Simulation summary

We ran r²SCAN on Be on Al's site in B2 NiAl (space group Pm-3m) (remark: not checked against measurements) and found that its relaxation volume is -5.2 Å3, its biaxial strain coefficient of the formation energy, (001) plane, tensile strain positive is 41 meV/% and its slope of defect formation energy vs. axial tensile strain, uniaxial stress in the [100] direction is 13 meV/%.

We ran PBEsol on (Mg, O)-codoped zb-AlN (Mg on 4.17% of cation sites, O on 4.17% of anion sites) (0 GPa, Al<sub>46</sub>Mg<sub>2</sub>N<sub>46</sub>O<sub>2</sub> quasirandom supercell, single configuration) (remark: not checked against measurements) and found that its energy referenced to the wurtzite polymorph is 46.8 meV per formula unit.

We ran r²SCAN+rVV10//rev-vdW-DF2 on CH<sub>3</sub>CHCH/IrSi(011), Si-terminated, axes b < a < c (remark: the same calculation in rev-vdW-DF2 missed its lab check) and found that its energy of formation from CH<sub>4</sub>(g) and H<sub>2</sub>(g) is 2.30 eV.

When the aqueous cleavage of the Ga-O bond of Ga(OH)2(H2O)-OSn(OH)3 (a cluster model of an oxide of In, Ga, Zn or Sn, such as IGZO or ITO) by HF with H3O⁺ (3 additional explicit water molecules, 1 M preassociated etchant, incoming ligand binds to the metal first) is calculated with ωB97M-V/C-PCM//B3LYP-D4 (remark: this method missed its lab check; the metal has fewer neighbors than in many solids, so may react far more easily than its film; the metal may hold too few waters; ωB97M-V's barriers on metals are below measured ones; forms with a further bridge, which can be much lower, were left out), the activation free energy at 25 °C (largest rise from the reactants or any earlier minimum) is 26.0 kJ mol⁻¹ and the log10 of the per-bond transition state theory rate in s⁻¹ at 25 °C with 1 M preformed etchant complex is 8.2.